Within ωB97M-V/SMD//B3LYP-D4, F⁻-promoted Si–O bond hydrolysis of the SiO2 cluster model Si(OSiH3)F2-OSiH3 in water (3 extra explicit H2O, [etchant] = 1 M, associative pathway) (remark: this method missed its lab check; the change with temperature is unreliable) is found to have a free energy of activation ΔG_act (80 °C, max. rise from reactants or any prior minimum) of 53.1 kJ mol⁻¹ and a log10 of the per-bond transition state theory rate in s⁻¹ at 80 °C in 1 M etchant of 5.0.
Si–Ge bond oxidation by peracetic acid in water (SiF3–GeH3 cluster model of SiGe) (microsolvated by 3 additional H2O, c(etchant) = 1 mol/L, oxidation in multiple steps) was studied in ωB97M-V/SMD//B3LYP-D4 (remark: this method missed its lab check; the change with temperature is unreliable; ωB97M-V's barriers for Ge and SiGe are far above those from measured etch rates), where its free energy of activation ΔG_act (80 °C, max. rise from reactants or any prior minimum) equals 59.7 kJ mol⁻¹ and its log10 of the per-bond transition state theory rate in s⁻¹ at 80 °C in 1 M etchant equals 4.0.